DFT results

Calculations on O-vacancy defect near the interface of an amorphous Al2O3 film on amorphous In3GaZn2O8 (2.0 Å into the amorphous Al2O3 from interface 1, at a site bonded to 2 Al + 1 In) with hybrid DFT (HSE06) (remark: one site in one model; one charge is only metastable; a nearby site is lower; a lower state of another sort isn't counted; includes a wider rearrangement of the stack; not converged with the cell's size; a lower structure may be missing; this method missed its lab check) yield an E(+2/+1) − E_V, with E_V of amorphous In3GaZn2O8 of 3.25 eV, an E_CBM(a-In3GaZn2O8) − ε(+2/+1) of -0.98 eV, an E(+2/+1) − E_V, with E_V of amorphous Al2O3 of 3.17 eV, an E_CBM(a-Al2O3) − ε(+2/+1) of 2.27 eV, an E(+2/0) − E_V, with E_V of amorphous In3GaZn2O8 of 2.72 eV and an E_CBM(a-In3GaZn2O8) − ε(+2/0) of -0.46 eV.
With hybrid DFT (HSE06), we obtain for O-vacancy defect near the interface of an amorphous HfO2 film on amorphous In3GaZn2O8 (5.5 Å into the amorphous In3GaZn2O8 from interface 2, at a site bonded to 1 Ga + 1 In + 1 Zn) (remark: one site in one model; a metastable level; the glass itself may hold the carrier; this method missed its lab check) an E(+1/0) − E_V, with E_V of amorphous In3GaZn2O8 of 2.23 eV, an E_CBM(a-In3GaZn2O8) − ε(+1/0) of 0.03 eV, an E(+1/0) − E_V, with E_V of amorphous HfO2 of 2.41 eV and an E_CBM(a-HfO2) − ε(+1/0) of 3.14 eV.